First-principles data

## Mg2Ir5B2As (space group P4/mbm)
r2SCAN results
ε_2^inter(3 eV): 15
ε_2^inter(5 eV): 9.4

## YZrAg6 (space group Pmm2)
r2SCAN results
ε_2^inter(0.5 eV): 81
ε_2^inter(0.75 eV): 48
ε_2^inter(1 eV): 30
ε_2^inter(1.25 eV): 19
ε_2^inter(1.5 eV): 17
ε_2^inter(2 eV): 16